Simulation summary

Sc12Fe6Sn (Im-3), 119Sn Mössbauer effect by r²SCAN → Sn isomer shift δ (vs. CaSnO3 or SnO2) 1.61 mm/s, quadrupole splitting ΔEQ of Sn 0.00 mm/s
CsAuBr2Cl (I4/mmm) by r²SCAN+rVV10 → 3p-projected electron count per Cl site in the occupied bands 5.6, barycentre of the filled part of the Cl 3p band referenced to the valence band edge Ev -2.65 eV
La3NiZn3 (Imm2) by r²SCAN → plasma frequency 2.61 eV, √⟨v_F²⟩ 2.70 ×10⁵ m/s, resistivity–mean free path product (ρλ) 21.6 ×10⁻¹⁶ Ω m², smallest intraband plasma frequency 2.00 eV, maximum plasma frequency 2.88 eV, ρλ product along the best axis 17.4 ×10⁻¹⁶ Ω m²
Pd6Al (R-3m) by r²SCAN → worst-axis resistivity scaling figure of merit ρ0 × λ 12.7 ×10⁻¹⁶ Ω m²